Simulation summary

formula	symmetry	theory	result
MnNbOF5·4H2O	P21	r²SCAN+U+rVV10	electron density of states mass 34 m_e; effective density of conduction states at 300 K 5e+21 per cm³; distance to the next conduction band of its spin 0.00 eV; hole density of states mass 26 m_e; effective density of valence states at 300 K 3.3e+21 per cm³; distance to the next valence band of its spin 0.00 eV
C4H6CuN3	I-42d	r²SCAN+rVV10	electron density of states mass 5.6 m_e; effective density of conduction states at 300 K 3.3e+20 per cm³; distance to the next conduction band 0.04 eV; hole mass 8.0 m_e; hole density of states mass 11 m_e; effective density of valence states at 300 K 9.8e+20 per cm³
NaBa2TcN4	Pmmn	DFT-r2SCAN	electron density of states mass 1.3 m_e; effective density of conduction states at 300 K 3.6e+19 per cm³; distance to the next conduction band 0.53 eV; hole mass 2.7 m_e; hole density of states mass 3.5 m_e; effective density of valence states at 300 K 1.6e+20 per cm³
K2AgVSe4	Fddd	r²SCAN+rVV10	electron density of states mass 5.7 m_e; effective density of conduction states at 300 K 3.4e+20 per cm³; distance to the next conduction band 0.00 eV; hole mass 1.1 m_e; hole density of states mass 1.8 m_e; effective density of valence states at 300 K 6.1e+19 per cm³
elpasolite Cs2NaTbF6	-	DFT-r2SCAN	electron density of states mass 0.46 m_e; effective density of conduction states at 300 K 7.8e+18 per cm³; distance to the next conduction band 0.92 eV; hole mass 12 m_e; hole density of states mass 34 m_e; effective density of valence states at 300 K 4.9e+21 per cm³
Rb2Rh3S4	Fmmm	DFT-r2SCAN	electron density of states mass 9.5 m_e; effective density of conduction states at 300 K 7.4e+20 per cm³; distance to the next conduction band of its spin 0.14 eV; hole mass 2.2 m_e; hole density of states mass 3.0 m_e; effective density of valence states at 300 K 1.3e+20 per cm³
TlBaSrYCu2O7	Pm	DFT-r2SCAN	electron density of states mass 1.7 m_e; effective density of conduction states at 300 K 5.5e+19 per cm³; distance to the next conduction band of its spin 0.14 eV; hole mass 0.64 m_e; hole density of states mass 2.1 m_e; effective density of valence states at 300 K 7.4e+19 per cm³
Rb5CrCl8	Cmmm	r²SCAN+U+rVV10	electron density of states mass 9.6 m_e; effective density of conduction states at 300 K 7.4e+20 per cm³; distance to the next conduction band of its spin 0.08 eV; distance to the conduction bottom of the other spin 1.43 eV; hole mass 11 m_e; hole density of states mass 9.2 m_e
Sn5TeSe4	I4	r²SCAN+rVV10	electron density of states mass 1.8 m_e; effective density of conduction states at 300 K 5.9e+19 per cm³; distance to the next conduction band 0.37 eV; hole mass 0.31 m_e; hole density of states mass 1.6 m_e; effective density of valence states at 300 K 5.1e+19 per cm³
SrMnF5	C2/c	r²SCAN+U	electron density of states mass 11 m_e; effective density of conduction states at 300 K 9.8e+20 per cm³; distance to the next conduction band of its spin 1.99 eV; hole mass 3.8 m_e; hole density of states mass 9.2 m_e; effective density of valence states at 300 K 7e+20 per cm³
Pb2OBrF	Cmme	DFT-r2SCAN	electron density of states mass 0.36 m_e; effective density of conduction states at 300 K 5.4e+18 per cm³; distance to the next conduction band 0.61 eV; hole mass 1.7 m_e; hole density of states mass 2.8 m_e; effective density of valence states at 300 K 1.2e+20 per cm³
SrSO4	Pnma	DFT-r2SCAN	electron density of states mass 0.50 m_e; effective density of conduction states at 300 K 8.8e+18 per cm³; distance to the next conduction band 0.65 eV; hole mass 5.5 m_e; hole density of states mass 11 m_e; effective density of valence states at 300 K 9.2e+20 per cm³